amorphous Ga-Zn oxide (Ga:Zn = 1:1), Ga atom (bonded to 4 O; 3.75 Å from the defect) at an O vacancy holding one H (charge -1; as H on metal; the missing O was bonded to 2 Ga and 1 Zn; nearest metals Zn at 1.7 Å, Ga at 1.7 Å, Ga at 2.1 Å, Zn at 3.4 Å and Ga at 3.5 Å) | r2SCAN (remark: not checked against measurements; a learned potential made the glass; metals trap two of the electrons; without the cell's charged background, about 0.2 eV higher per unit of positive charge; with the core hole its sign may differ) | initial-state Ga 1s core-level shift (CLS) from the mean Ga binding energy in the defect-free film: 0.43 eV | change in the atom's initial-state Ga 1s binding energy on introducing the defect: -0.09 eV
Sc-substituted polar orthorhombic Hf₀.₅Zr₀.₅O₂ with Sc on 12.5% of cation sites and 3.12% of the O sites vacant to compensate it, (001) thin film, +2% epitaxial strain, one Hf₁₄Zr₁₄Sc₄O₆₂ SQS supercell, lowest unconstrained path found for ferroelectric switching of 32 f.u. | r2SCAN+rVV10 | cell volume per cation at the saddle point: 34.44 Å3 | calculated bandgap energy (at the transition state): 4.22 eV